Calculated properties

| compound | symmetry | theory | direct absorption edge (α = 1 μm⁻¹) [eV] | calculated absorption onset energy minus bandgap [eV] | direct absorption edge (α = 10 μm⁻¹) [eV] | α_direct at λ = 589 nm [per μm] | theoretical maximum power conversion efficiency of a 0.5 μm thick solar cell from direct absorption [%] |
|---|---|---|---|---|---|---|---|
| SrCa2S3 | P-3m1 | r2SCAN shifted to the HSE06 gap | 4.16 | 0.77 | 4.27 | 0.00 | 0.0 |
| Bi₅O₇F | C2/m | r2SCAN+rVV10 shifted to the HSE06 gap | 3.53 | 0.28 | 3.78 | 0.00 | 1.0 |
| CaSn(SO₄)₂ | P3̄m1 | r2SCAN shifted to the HSE06 gap | 4.86 | 0.04 | 4.90 | 0.00 | 0.0 |
| CsRbF3 | Cm | r2SCAN shifted to the HSE06 gap | 3.23 | 0.00 | 3.36 | 0.00 | 2.4 |
| strontium thiogallate | I422 | r2SCAN shifted to the HSE06 gap | 4.57 | 0.70 | 4.82 | 0.00 | 0.0 |
| ZnS2O6Cl2 | P-3 | r2SCAN+rVV10 shifted to the HSE06 gap | 6.43 | 0.29 | 6.91 | 0.00 | 0.0 |
| jokokuite (MnSO₄·5H₂O) | - | r2SCAN+U+rVV10 shifted to the HSE06 gap | 7.23 | 2.05 | 8.43 | 0.00 | 0.0 |
| Sr₄Mn₃O₁₀ | Cmce | r2SCAN+U shifted to the HSE06 gap | 3.79 | 0.00 | 3.86 | 0.00 | 0.3 |
| PbTaF₇ | P2₁/m | r2SCAN shifted to the HSE06 gap | 6.97 | 0.16 | 7.13 | 0.00 | 0.0 |
| Ba2AlH7 | C2/c | r2SCAN shifted to the HSE06 gap | 4.18 | 0.18 | 4.40 | 0.00 | 0.0 |
| TlSbH₂F₈ | C2/m | r2SCAN+rVV10 shifted to the HSE06 gap | 6.00 | 0.45 | 6.20 | 0.00 | 0.0 |
| MgFeSi₂O₆ | C2/c | r2SCAN+U shifted to the HSE06 gap | 3.85 | 0.38 | 6.56 | 0.00 | 0.1 |
| sodium metathioborate | R3̄c | r2SCAN shifted to the HSE06 gap | 3.55 | 0.06 | 3.97 | 0.00 | 1.0 |
| BaAg₂ZrF₈ | P2/m | r2SCAN shifted to the HSE06 gap | 5.44 | 1.02 | 6.35 | 0.00 | 0.0 |
| C8H12N2O4 | P-1 | r2SCAN+rVV10 shifted to the HSE06 gap | 4.84 | 0.16 | 5.59 | 0.00 | 0.0 |
| AgScP₂S₆ | P3̄1c | r2SCAN+rVV10 shifted to the HSE06 gap | 3.00 | 0.04 | 3.18 | 0.00 | 4.5 |